MoSi2 [I4/mmm], C11b structure, under a constant hydrostatic pressure of 8 GPa, in tension along [001], other stresses relaxed, stress and strain counted from the hydrostatic state | RPBE (remark: not checked against measurements; in r2SCAN an instability sets in before the peak) | ideal tensile strength σ_ideal at the first Cauchy stress maximum 40.0 GPa | nominal tensile strain at the stress maximum 20 %
thiophene adsorbed on bare θ-TaN(0001), ending in Ta, coverage 1.12 per nm², intact | r²SCAN+rVV10 (remark: this method missed its lab check; the surface is metastable, as it has a lower form; at best metastable, as a reacted form is lower in r2SCAN+rVV10) | adsorption energy (negative if bound) -4.12 eV
AlN(0001), with NH2 on three in four of the top Al atoms and NH3 on the rest, carrying the product of N-H* + MoO2Cl2 → N-MoO2Cl* + HCl, H2 adsorbed, 1.00 nm² cell, gas at 10 Pa | transition-state theory on r²SCAN+rVV10 (remark: not checked against measurements; the polar slab has an unscreened field; the precursor's own reaction is doubtful; the reference surface relaxed to a lower form) | log10 of the equilibrium fractional coverage of the molecular (non-dissociated) precursor state at 250 °C, ignoring its reactions -7.4
a-In–Ga–Zn–O with cation ratio In:Ga:Zn = 2:1:2, O atom (bonded to 2 In and 2 Zn; 3.02 Å from the defect) at an O vacancy holding one H (charge -1; as H on metal; the missing O was bonded to 1 In, 1 Ga and 1 Zn; nearest metals Ga at 1.8 Å, Zn at 2.0 Å, In at 2.5 Å, Zn at 3.0 Å and Zn at 3.3 Å) | r2SCAN meta-GGA (remark: such values missed their lab check; a learned potential made the glass; it may ionize in a larger cell; metals trap two of the electrons, and in HSE06 such forms are almost never as stable as charge +1; includes a lasting rearrangement of the glass) | ¹⁷O quadrupole coupling constant (C_Q) 2.77 MHz | EFG tensor asymmetry 0.38
ScAl3 [Pm-3m], Cl at the Sc position | RPBE + defect scattering theory (remark: not checked against measurements) | residual resistivity per atomic percent in the dilute limit 10.9 μΩ cm per at.%
freestanding ZrO2 membrane with (010) faces and 6 cation layers, derived from the monoclinic P21/c polymorph, with 4 H2O taken up on each face per 27 Å² cell | HSE06 on r²SCAN+rVV10 geometries (remark: not checked against measurements) | formation energy relative to monoclinic P21/c bulk and gas-phase H2O at 0 K -201.3 meV per cation
gas-phase ion-pair formation e⁻ + SnHMe3 → SnHMe2⁺ + CH3⁻ + e⁻ | r²SCAN-D4//ωB97X-D3(BJ) (remark: not checked against measurements) | thermochemical threshold at 0 K 9.58 eV
ZrF4 [P21/c] | rev-vdW-DF2 (remark: not checked against measurements) | Gibbs formation energy at 200 °C under 1 bar F2, from solid Zr, harmonic phonons -3.494 eV/atom | Gibbs formation energy at 300 °C under 1 bar F2, from solid Zr, harmonic phonons -3.426 eV/atom | Gibbs formation energy at 400 °C under 1 bar F2, from solid Zr, harmonic phonons -3.360 eV/atom
gaseous SO⁻, doublet, anion of: sulfur monoxide | ωB97X-D3(BJ) | R_S–O 1.566 Å
cubic BP, Sn at the P position, charge -1 | r2SCAN meta-GGA | isotropic on-site force constant of Sn 21.0 eV/Å²
gaseous SnF4(PH3), name: tetrafluoro(phosphine)tin | ωB97X-D3(BJ) | zero-point energy correction 0.970 eV
4H-SiC, N–P defect pair (N_i–P_Si), 4H polytype, charge +1, spin 1/2, on the quasi-cubic site of Si, about C1 symmetry, nucleus: C with 1 P at 1.79 Å and 3 Si at 1.88 to 1.95 Å, 2.7 Å from the atom with the most spin | PBEsol on HSE06 geometries | isotropic ¹³C hyperfine coupling constant 18.8 MHz | b(¹³C) (where A∥ = a + 2b) 3.46 MHz | Voronoi spin population of the atom 0.033 electrons
Cu(111) with adsorbed Si(NCO)4 and no other surface species or termination layer, coverage 1.14 per nm², intact | r²SCAN+rVV10 | net Bader charge of the adsorbate -0.10 e | work function change upon adsorption -0.35 eV
amorphous In-Ga oxide (In:Ga = 3:1), O atom (neighbours In at 2.13 Å (which has 7 O), In at 2.14 Å (5 O), In at 2.16 Å (6 O), In at 2.32 Å (6 O)), defect-free, quenched sample 1 | HSE06 ΔSCF on r²SCAN geometries (remark: not checked against measurements; a learned potential made the glass) | O 1s BE shift vs. mean O BE of the defect-free film -0.27 eV
CoSi2 [Fm-3m], migration of the Ti interstitial | r2SCAN meta-GGA | Bader charge of Ti in the lowest-energy configuration 1.29 e | local magnetic moment on Ti in the most stable configuration 0.0 μB | relaxation volume in the lowest-energy state 12.2 Å3 | shortest Ti–Si interatomic distance in the most stable configuration 2.48 Å | shortest Ti–Co interatomic distance in the most stable configuration 2.61 Å
H-terminated Si(100)-(2×1) (one H per dimer atom), Cl atom (bonded to Si of the surface; one of 2 alike) of reacted Cl2 (split into 2 × Cl (on Si)), coverage 0.85 per nm² | PBEsol ΔSCF on r²SCAN+rVV10 geometries (remark: not checked against measurements; other products may be lower) | Cl 2p3/2 binding energy minus that of Cl bonded to Cl in gaseous Cl2 -4.05 eV